## Sr3Sc2O6 in I4/mmm
rigid-ion Morse (force field) results
Voigt–Reuss–Hill shear modulus: 45.43 GPa
polycrystalline Young's modulus (Hill): 119.2 GPa
C11: 188.5 GPa
C12: 127.3 GPa
C13: 46.43 GPa
C33: 159.6 GPa

## BeAgVO4 in I-4
PBEsol results
Voigt–Reuss–Hill shear modulus: 29.22 GPa
polycrystalline Young's modulus (Hill): 78.03 GPa
C11: 126.1 GPa
C12: 59.87 GPa
C13: 60.02 GPa

## Ti6Nb4CoPd in I4/mmm, #139
MACE-MPA-0 (machine-learned potential) results
Voigt–Reuss–Hill shear modulus: 19.82 GPa
polycrystalline Young's modulus (Hill): 56.73 GPa
maximum zone-centre phonon frequency ω_max of the modelled cell: 238.4 cm-1
ΔE_mix vs. P4/mmm Ti3Nb2Pd and P4/mmm Ti3Nb2Co: 17.31 meV per atom
ν_H: 0.431
longitudinal acoustic velocity (polycrystalline average): 4.882 km/s

## LaZrPO6 in P312
MACE-MPA-0 (machine-learned potential) results
Voigt–Reuss–Hill shear modulus: 59.52 GPa
polycrystalline Young's modulus (Hill): 156.5 GPa
C11: 257.8 GPa
C12: 127.9 GPa
C13: 79.93 GPa
C33: 198.4 GPa